Computed values

Bromine-site sulfur (S(Br)) in Tl5Te2Br [No. 140] (1/4 substitution) was studied in PET-OMat-S (machine-learned potential), where its ΔE_sub equals 1.5 eV.
Silicon-site gallium (Ga(Si)) (site 1 of 2) in CaLaAgSi3 [No. 69] (1/12 substitution) was studied in optB88-vdW (remark: doubtful: it includes the strain energy of another functional's geometry), where its ΔE_sub equals -0.1 eV.
Within DFT-PBEsol, V substituting for Ti in Sr2HfTiO6 [C2/m] (1 in 4) is found to have a ΔE_sub of 2.5 eV.
Arsenic-site germanium (Ge(As)) (next to 4 Al) in ordered Ga0.25Al0.75P0.25As0.75 [No. 38] (1/18 substitution) was studied in DFT (LDA) (remark: doubtful: it includes the strain energy of another functional's geometry), where its ΔE_sub equals 2.0 eV.